With DFT (LDA), we obtain for BeHF in I212121, No. 24 (remark: doubtful: it includes the strain energy of another functional's geometry) a mixing enthalpy with respect to I-42d BeH2 and I-42d BeF2 of 50.64 meV/atom.